According to DD-PBE0 on HSE06 geometries, S on O's site in HfZrO4 in Pc (polar orthorhombic phase, Hf and Zr in alternate (001) planes, charge -1, spin 1/2, on the O site with 1 Hf and 2 Zr at a mean 2.11 Å, about C1 symmetry, nucleus: O with 2 Zr at 2.13 to 2.14 Å and 2 Hf at 2.15 to 2.20 Å, 2.13 Å from the atom with the most spin) has an isotropic ¹⁷O hyperfine constant A_iso of 1.10 MHz, a ¹⁷O anisotropic HFCC A_aniso (A∥ = A_iso + 2A_aniso) of -5.81 MHz, a ¹⁷O quadrupole coupling constant of -1.07 MHz and a Voronoi spin population of the atom of 0.071 electrons. At the PBEsol on HSE06 geometries level, the Mg–Fe complex (Mg_{Ga}–Fe_{Ga}) in wurtzite GaN in P6₃mc, no. 186 (charge 0, spin 2, about Cs symmetry, nucleus: Ga with 4 N at 1.93 to 1.96 Å, 3.2 Å from the atom with the most spin, mean of 2 alike) shows a CQ(⁶⁹Ga) of 9.74 MHz and a Voronoi spin population of the atom of 0.021 electrons. At the r2SCAN+rVV10 + harmonic transition-state theory on rescaled rev-vdW-DF2 geometries and vibrations level, oxygen in-diffusion at Pd(111) (3 O adatoms per cell (5.0 per nm²), the least tightly bound one going from its lowest-energy adsorbed state to its lowest-energy absorbed state up to 2.15 Å deep, the rest staying on the surface) (remark: not checked against measurements) shows a log10 k (k in s⁻¹) at 200 °C of -0.1, a log10 k (k in s⁻¹) at 300 °C of 2.1 and a log10 k (k in s⁻¹) at 400 °C of 3.7. At the r2SCAN+rVV10 level, a neutral N atom on Si's site in clean Si(001)-2×1, with its top layer of Sb (2.36 nm² cell) (remark: includes a rearrangement of the surface) shows an average N–host bond length for N in the second atomic layer of 1.91 Å, an average N–host bond length, third atomic layer, between dimer rows of 1.83 Å, a mean N–host bond length at a layer-3 site under a dimer row of 1.82 Å, a mean N–host bond length in the fourth atomic layer (between the dimer rows) of 1.84 Å, an average N bond length to host neighbours, layer 4 (under a dimer row) of 1.83 Å and an average N–host bond length for N in the sixth atomic layer of 1.84 Å. At the DFT-r2SCAN level, Hf segregant at the N-terminated Cu(111)/WC-type TaN(0001) coincidence interface (1 solute per 0.66 nm², 4:3 surface unit cell match, twist angle 30°, TaN strain -0.6% and -0.6%) (remark: this method missed its lab check; an idealized interface, with no sites tried inside the TaN; may depend strongly on the coverage; the two sides sheared, so it depends on the coverage; the fracture surfaces are metastable) shows a ΔW_sep per solute atom (Rice-Wang), solute on the TaN fracture surface, negative for embrittlement of -1.03 eV and a change in work of separation per unit area, solute on the TaN fracture surface of -0.25 J/m^2. At the DD-PBE0 on HSE06 geometries level, the vacancy–Cu complex (V_{O}–Cu_{Zn}) in wurtzite ZnO in P6₃mc, no. 186 (charge 0, spin 1/2, about Cs symmetry, nucleus: Cu with 3 O at 1.91 to 1.95 Å, part of the defect and with the most spin) (remark: transition-metal guests' couplings missed their lab check; this charge is never the stable one; much of the isotropic part may be the PAW potential's error; the orbital term is left out, and may be large) shows a copper-63 isotropic hyperfine parameter of -231 MHz. According to collision-limit rate theory on PBE0-D3(BJ)//ωB97X-D3(BJ), BH(CH₃)₂(g) + BH₃(g) → 2 BH₂CH₃(g) (remark: not checked against measurements; no saddle was found, and the real rate may be far lower; the pair may be trapped as a complex) has an upper bound on log10(k∞/cm³ molecule⁻¹ s⁻¹) at 100 °C of -9.2, an upper bound on log10(k∞/cm³ molecule⁻¹ s⁻¹) at 200 °C of -9.2, an upper bound on log10(k∞/cm³ molecule⁻¹ s⁻¹) at 300 °C of -9.1 and an upper bound on log10(k∞/cm³ molecule⁻¹ s⁻¹) at 400 °C of -9.1. According to r2SCAN+rVV10, the etch step (*Ge)(*GeH)(*Si)Si(OH) + H2O(g) + H2O(g) → (*Ge)(*Si)Si(OH)2 + *GeH2 + H2O(g) (H2O breaking the Si-Ge dimer bond, with a second H2O as the proton's relay) on Si0.5Ge0.5(100)-(2×1), with one H on each dimer atom (at the Si that starts bonded to O at 1.66, Si at 2.36, Ge at 2.40 and Ge at 2.46 Å, whose 2.46 Å bond breaks, 1.22 nm² cell) (remark: its k-points omit Γ, so the gap may be too wide; one random arrangement of the alloy) has a slab HOMO energy vs. vacuum before the reaction step of -4.92 eV, a LUMO level of the slab before the etch step (E_vac = 0) of -3.29 eV, a highest occupied orbital energy ε_HOMO of the slab relative to E_vac (post-step, any volatile product removed) of -4.97 eV and an E_LUMO of the reacted slab (E_vac = 0, any gas product removed) of -3.26 eV. At the DD-PBE0 on HSE06 geometries level, a W-on-Ga substitution (W_{Ga}) in cubic GaP (charge +1, spin 1, about Td symmetry, nucleus: Ga with 4 P at 2.36 to 2.37 Å, 7.71 Å from the atom with the most spin, mean of 12 alike) shows a Voronoi spin population of the atom of 0.002 electrons. At the DFT-r2SCAN level, AlN with dual cation substitution by Ca (16.7%) and Si (16.7%) in the layered-hexagonal (h-BN-type) phase, layers held planar (εxx = εyy = +2% referred to the wurtzite phase's (0001) plane, one SQS realization, Al₃₂Ca₈Si₈N₄₈) (remark: not checked against measurements) shows a ΔE vs. wurtzite film of 373.9 meV per formula unit. According to HSE06 on r2SCAN+rVV10 geometries, a freestanding ZrO₂ membrane with (100) faces and 6 cation layers, derived from the centrosymmetric Pbcn polymorph (indexed with a = 5.0 Å, b = 5.6 Å, c = 5.2 Å, 1 × (O → NH) per 29 Å² on each surface) (remark: not checked against measurements; the Pbcn crystal isn't quite a minimum; it may have no barrier to the lower form; sensitive to the arrangement of H; only metastable; the k-mesh can miss a band edge) has a χ (bulk CBM, two-surface average) of 1.22 eV. According to DFT-r2SCAN, BaSnO₃ in Pm-3m, no. 221 (cubic perovskite, uniaxial tension along [100], lateral stresses relaxed) has a frequency of the softest non-translational phonon mode in a small supercell under 5% tensile strain (negative values denote imaginary modes) of -0.26 THz. According to LDA on r2SCAN+rVV10 geometries, a ferroelectric Pca2_1 Hf₀.₅Zr₀.₅O₂(001) film sandwiched between W(110) electrodes under short-circuit conditions (8 cation planes thick, ordered alloy, bcc W strained to fit the film, abrupt single-domain model, polarization counted from cubic fluorite, with 1/6 O removed for each outermost cation at its top interface, polarized toward the top interface) (remark: not checked against measurements) has an internal electric field along the film normal (positive along the polarization) of 1.7 MV/cm. At the r2SCAN on r2SCAN+rVV10 geometries level, a C atom (in C5H5Mg; bonded to H, 2 C and Mg; one of 3 alike) of the adsorbed product of the step N-H* + MgCp2 → N-Mg(C5H5)* + CpH on (NH₂ + H)/AlN(10-10) (one Al-NH₂ bond per top Al, one N-H bond per top N) (coverage 1.08 × 10¹⁴ cm⁻²) (remark: the product may have lower forms) shows a net Bader charge of the carbon atom in the ground state of -0.27 e, an atoms-in-molecules (AIM) charge on C with the core vacancy present and its charge counted of -1.31 e, a Bader electrons gained by the adsorbate upon core-hole creation (overestimates the charge transfer) of 0.11 and a range of initial-state C 1s core-level shifts among like atoms (max − min) of 0.10 eV. At the PBEsol (partly with r2SCAN force constants) + T-matrix and Boltzmann transport level, a Fe-on-In substitution (Fe_{In}) in ZnInGaO₄ in R3m, no. 160 (ordered structure, charge state +2, 3 unpaired electrons, free-carrier scattering neglected, defect concentration 1 × 10²⁰ cm⁻³) (remark: the same calculation in r2SCAN missed its lab check on dopants that give free carriers; the defect's scattering is probably a little low; leaves out scattering by the defect's spin or reorientation; the change in the bonds probably reaches beyond the atoms calculated; the real, disordered material conducts heat much less well) shows a mode-averaged phonon-defect scattering rate at 0.5 THz with only the interatomic force constants (IFCs) perturbed of 0.057 ns⁻¹. According to rev-vdW-DF2, a bilayer of HfSSe (Se-Hf-S from the bottom) on HfSSe (S-Hf-Se from the bottom) in AbC AcB stacking (stacking order: bottom → top, anions: uppercase) (remark: not checked against measurements) has a VBM energy with the top-side vacuum level set to zero of -5.816 eV and a conduction band edge with respect to the vacuum level above the slab of -5.194 eV. At the DFT-r2SCAN level, BAs in F-43m, no. 216 (fully relaxed (110)[1-10] shear deformation) shows a relative change in shear-plane spacing at 42% shear strain of -7.1 %, a relative change in shear-plane spacing at 45.5% shear strain of -8.3 % and a relative change in shear-plane spacing at 49% shear strain of -9.5 %. According to r2SCAN with a full core hole, an O atom (neighbours Ga at 1.86 Å (which has 4 O), Ga at 1.91 Å (4 O), In at 2.16 Å (5 O)) in amorphous In-Ga-O with In:Ga = 1:2 (pristine, quenched model 1, 1 eV broadening, energies calibrated against the measured ZnO peak) (remark: such values missed their lab check; a learned potential made the glass) has an O K-edge onset energy (σ = 0.25 Mb) of 532.46 eV, a centroid energy of the O K-edge absorption spectrum between 528 and 548 eV of 538.40 eV, an energy of the 1st of 3 peaks in the oxygen K-edge X-ray absorption spectrum of 534.0 eV, a hν at the 2nd of 3 O K-edge absorption maxima of 536.7 eV and a position of the 3rd of 3 oxygen K-edge X-ray absorption peaks of 539.0 eV. According to DFT-HSE06, a normal Si-O bond near the interface of (001) monoclinic HfO₂ on amorphous SiO₂ (0.6 Å into the amorphous SiO2 from interface 1, total charge 0, reaction: Si-O + NH3 → Si-NH2 + H-O) (remark: one path at one site in one model; the bonds that change differ from those named; not checked against measurements) has an Ea (forward) of 1.69 eV, a reverse reaction barrier of 1.32 eV and a ΔE = E_final − E_initial of 0.37 eV. According to PBEsol on HSE06 geometries, a Pb-on-Si substitution (Pb_{Si}) in low quartz (SiO₂) (charge -1, spin 1/2, about C1 symmetry, nucleus: Si with 4 O at 1.57 to 1.63 Å, 3.39 Å from the atom with the most spin) has a Voronoi spin population of the atom of 0.005 electrons. According to r2SCAN+rVV10, the Pt(111)/wz-Al₀.₆₇Sc₀.₃₃N(0001)/Pt(111) heterostructure under short-circuit conditions (8 cation planes thick, ordered alloy with zigzag chains of the rarer cation, fcc Pt strained to fit the film, abrupt single-domain model, with W in place of the metal of the electrode's first plane at its top interface, polarized toward the top interface, at the interface that the polarization points toward) (remark: not checked against measurements; an electrode reconstructed) has a vertical distance between the outermost film cations and the electrode's surface plane of 2.64 Å, an out-of-plane buckling of the electrode's atomic layer adjacent to the film of 0.20 Å, an electrode Bader charge (half nearest the interface) of -3.00 e/nm², a mean N Bader charge (outermost N sites of the film) of -2.21 e and a Δz_max of the film's N beyond its outermost cations of -0.49 Å. According to DD-r2SCAN, the vacancy–Ca complex (V_{Ga}–Ca_{Ga}) in beta-Ga₂O₃ (on Ga bonded to 4 O at 1.84 Å on average and Ga bonded to 4 O at 1.84 Å on average, magnetization 3 μB per cell at charge +3 and 4 μB per cell at charge +2) (remark: it has rearranged away from the named sites; the same atoms are lower as another defect; the spin is unsure; one charge is never the lowest (negative U); one vibration describes it poorly; from an extrapolated curve; such values missed their lab check) has a Huang–Rhys factor S for relaxation in charge state +3 from the geometry of charge state +2 of 25 and a Huang–Rhys factor S for relaxation in charge state +2 from the geometry of charge state +3 of 150. At the DFT-r2SCAN level, a free-standing 0.7 nm thick (100) film of Ru2Si in Pnma (16 atomic layers, both faces Ru-terminated and cut 0.18 Å above the next Si layer, 300 K, current along [001]) (remark: not checked against measurements; magnetic here, unlike the bulk, perhaps spuriously; functionals differ widely on its moments) shows a Sharvin conductance per unit width with EF shifted by -0.2 eV of 3.34 G₀/nm, a Sharvin conductance per unit width with EF shifted by -0.1 eV of 3.02 G₀/nm, a Sharvin conductance per unit width with EF shifted by +0.1 eV of 3.16 G₀/nm and a Sharvin conductance per unit width with EF shifted by +0.2 eV of 3.29 G₀/nm. At the BEEF-vdW on rev-vdW-DF2 geometries level, an ordered monolayer of the alkyne C8H6 (R-C≡CH → RCC* + ½ H2, R = phenyl) on pristine Pt(111) (remark: not checked against measurements; a small difference, which magnifies errors) shows a reaction energy per additional molecule as coverage goes from 3.75 to 4.28 nm⁻² (negative if favourable) of 0.5 eV.